Calculated properties

trigonal IrLaF₆ [P3̄1c]
functional: r2SCAN meta-GGA
Vzz at the Ir nucleus: 1.86 ×10²¹ V/m²
(Vxx − Vyy)/Vzz at the Ir site: 0.00

orthorhombic GaLaCa [Cmcm]
functional: r2SCAN meta-GGA
Vzz at the Ca nucleus: -1.41 ×10²¹ V/m²
(Vxx − Vyy)/Vzz at the Ca site: 0.11
absolute value of eQV_zz/h at the calcium nucleus: 1.39 MHz
max. NQR freq. (Ca): 0.298 MHz
Vzz at the La nucleus: 9.40 ×10²¹ V/m²
(Vxx − Vyy)/Vzz at the La site: 0.09

orthorhombic IrCoFe₆ [Cmmm]
functional: r2SCAN meta-GGA
Vzz at the Ir nucleus: 4.45 ×10²¹ V/m²
(Vxx − Vyy)/Vzz at the Ir site: 0.60

monoclinic Au₂Pd₈Mn [C2/m]
functional: r2SCAN meta-GGA
Vzz at the Au nucleus: 0.75 ×10²¹ V/m²
(Vxx − Vyy)/Vzz at the Au site: 0.70

monoclinic AuCs₆Br₃F₂ [C2/m]
functional: r2SCAN+rVV10
Vzz at the Au nucleus: 3.78 ×10²¹ V/m²
(Vxx − Vyy)/Vzz at the Au site: 0.81
absolute value of eQV_zz/h at the gold nucleus: 50.0 MHz
max. NQR freq. (Au): 27.6 MHz

Hf3Ti2Pt3 [P63/mcm]
functional: r2SCAN meta-GGA
Vzz at the Pt nucleus: 12.4 ×10²¹ V/m²
(Vxx − Vyy)/Vzz at the Pt site: 0.35

tetragonal Au₂ScSr [P4/mmm]
functional: r2SCAN meta-GGA
Vzz at the Au nucleus: -7.70 ×10²¹ V/m²
(Vxx − Vyy)/Vzz at the Au site: 0.00
absolute value of eQV_zz/h at the gold nucleus: 102 MHz
max. NQR freq. (Au): 50.9 MHz

monoclinic IrBa₈F₂ [C2/m]
functional: r2SCAN+rVV10
Vzz at the Ir nucleus: 5.99 ×10²¹ V/m²
(Vxx − Vyy)/Vzz at the Ir site: 0.07
absolute value of eQV_zz/h at the iridium nucleus: 118 MHz
max. NQR freq. (Ir): 59.1 MHz

YAgAu [P4/nmm]
functional: r2SCAN meta-GGA
Vzz at the Ag nucleus: -0.75 ×10²¹ V/m²
Vzz at the Au nucleus: -15.2 ×10²¹ V/m²
(Vxx − Vyy)/Vzz at the Au site: 0.00

BaMnIrO6 [P312]
functional: r2SCAN+U
Vzz at the Ir nucleus: 9.71 ×10²¹ V/m²
(Vxx − Vyy)/Vzz at the Ir site: 0.00
absolute value of eQV_zz/h at the iridium nucleus: 192 MHz
max. NQR freq. (Ir): 95.8 MHz

tetragonal Au₂Tm [I4/mmm]
functional: r2SCAN meta-GGA
Vzz at the Au nucleus: -13.2 ×10²¹ V/m²
(Vxx − Vyy)/Vzz at the Au site: 0.00
absolute value of eQV_zz/h at the gold nucleus: 175 MHz
max. NQR freq. (Au): 87.3 MHz

monoclinic Au₂PdTa [P2₁/m]
functional: r2SCAN meta-GGA
Vzz at the Ta nucleus: 8.02 ×10²¹ V/m²
(Vxx − Vyy)/Vzz at the Ta site: 0.55
absolute value of eQV_zz/h at the tantalum nucleus: 615 MHz
max. NQR freq. (Ta): 127 MHz

tetragonal NiNaRb₂F₆ [I4/mmm]
functional: r2SCAN+U
Vzz at the Rb nucleus: 1.56 ×10²¹ V/m²
absolute value of eQV_zz/h at the rubidium nucleus: 5.04 MHz
max. NQR freq. (Rb): 2.52 MHz
Vzz at the Na nucleus: -0.89 ×10²¹ V/m²

Pt2AuIn [P4/mmm]
functional: r2SCAN meta-GGA
Vzz at the Pt nucleus: -14.0 ×10²¹ V/m²
(Vxx − Vyy)/Vzz at the Pt site: 0.45
Vzz at the Au nucleus: -14.7 ×10²¹ V/m²
(Vxx − Vyy)/Vzz at the Au site: 0.00
absolute value of eQV_zz/h at the gold nucleus: 195 MHz
max. NQR freq. (Au): 97.4 MHz

triclinic PtNi₇Si₈ [P1̄]
functional: r2SCAN meta-GGA
Vzz at the Pt nucleus: 8.78 ×10²¹ V/m²
(Vxx − Vyy)/Vzz at the Pt site: 0.22

orthorhombic GaZnIrCa [Cmc2₁]
functional: r2SCAN meta-GGA
Vzz at the Ir nucleus: -4.94 ×10²¹ V/m²
(Vxx − Vyy)/Vzz at the Ir site: 0.06

monoclinic RhHg₂Na₃O₆ [C2/m]
functional: r2SCAN meta-GGA
Vzz at the Hg nucleus: 22.4 ×10²¹ V/m²
(Vxx − Vyy)/Vzz at the Hg site: 0.52
absolute value of eQV_zz/h at the mercury nucleus: 210 MHz
max. NQR freq. (Hg): 110 MHz

tetragonal Sn₄Au₄Zr₃ [I4̄2m]
functional: r2SCAN meta-GGA
Vzz at the Au nucleus: 5.59 ×10²¹ V/m²
(Vxx − Vyy)/Vzz at the Au site: 0.44
absolute value of eQV_zz/h at the gold nucleus: 74.0 MHz
max. NQR freq. (Au): 38.2 MHz

orthorhombic Pt₂Ti₃Si₃ [Cmcm]
functional: r2SCAN meta-GGA
Vzz at the Pt nucleus: -11.0 ×10²¹ V/m²
(Vxx − Vyy)/Vzz at the Pt site: 0.67

BiPtTe [P213]
functional: r2SCAN+rVV10
Vzz at the Pt nucleus: -1.51 ×10²¹ V/m²
(Vxx − Vyy)/Vzz at the Pt site: 0.00

triclinic Sn₂HgAg₂Br₆ [P1̄]
functional: r2SCAN+rVV10
Vzz at the Hg nucleus: -6.07 ×10²¹ V/m²
(Vxx − Vyy)/Vzz at the Hg site: 0.23
absolute value of eQV_zz/h at the mercury nucleus: 56.8 MHz
max. NQR freq. (Hg): 28.6 MHz

tetragonal ZnBa₃ [P4/mmm]
functional: r2SCAN meta-GGA
Vzz at the Zn nucleus: 1.18 ×10²¹ V/m²
(Vxx − Vyy)/Vzz at the Zn site: 0.00
absolute value of eQV_zz/h at the zinc nucleus: 3.50 MHz
max. NQR freq. (Zn): 1.05 MHz

rhombohedral HgMgS₂ [R3m]
functional: r2SCAN meta-GGA
Vzz at the Hg nucleus: -1.37 ×10²¹ V/m²
(Vxx − Vyy)/Vzz at the Hg site: 0.00

HfTiFe2Ir2Al2 [P-4m2]
functional: r2SCAN meta-GGA
Vzz at the Ir nucleus: 0.74 ×10²¹ V/m²
(Vxx − Vyy)/Vzz at the Ir site: 0.45

tetragonal PtNi₂Zr₅ [I4/mcm]
functional: r2SCAN meta-GGA
Vzz at the Pt nucleus: -5.49 ×10²¹ V/m²
(Vxx − Vyy)/Vzz at the Pt site: 0.00

tetragonal Ga₂PtZr₂ [P4/mbm]
functional: r2SCAN meta-GGA
Vzz at the Pt nucleus: -7.46 ×10²¹ V/m²
(Vxx − Vyy)/Vzz at the Pt site: 0.00

monoclinic Ga₃IrLa₂ [Cm]
functional: r2SCAN meta-GGA
Vzz at the Ir nucleus: -9.15 ×10²¹ V/m²
(Vxx − Vyy)/Vzz at the Ir site: 0.38
absolute value of eQV_zz/h at the iridium nucleus: 181 MHz
max. NQR freq. (Ir): 92.5 MHz

tetragonal CuPt₅Si [P4/mmm]
functional: r2SCAN meta-GGA
Vzz at the Si nucleus: 0.14 ×10²¹ V/m²

tetragonal Pt₂LaSb₂ [P4/nmm]
functional: r2SCAN meta-GGA
Vzz at the La nucleus: -0.13 ×10²¹ V/m²
absolute value of eQV_zz/h at the lanthanum nucleus: 0.642 MHz
max. NQR freq. (La): 0.138 MHz

SrPtCu2 [R3m]
functional: r2SCAN meta-GGA
Vzz at the Pt nucleus: 27.0 ×10²¹ V/m²
(Vxx − Vyy)/Vzz at the Pt site: 0.00

monoclinic AuCsSeS₂ [C2/c]
functional: r2SCAN+rVV10
Vzz at the Au nucleus: -55.0 ×10²¹ V/m²
(Vxx − Vyy)/Vzz at the Au site: 0.12

tetragonal PtRuGd₂ [P4/mmm]
functional: r2SCAN meta-GGA
Vzz at the Pt nucleus: -12.4 ×10²¹ V/m²
(Vxx − Vyy)/Vzz at the Pt site: 0.00